Computed values

r2SCAN+rVV10 gives the (011) surface of ZnSnSbP [I212121] a surface formation energy of 0.75 J/m².
DFT (r2SCAN) gives Zr3Co8Cu [R3m] (non-spin-polarized) a heat of formation of -0.04 eV/atom.
DFT (r2SCAN) gives La2TiN3 [C2/c] a heat of formation of -1.65 eV/atom.
DFT (r2SCAN) predicts that LiSb3O4Cl2 [Amm2] has a volume per atom of 16.5 Å³ per atom.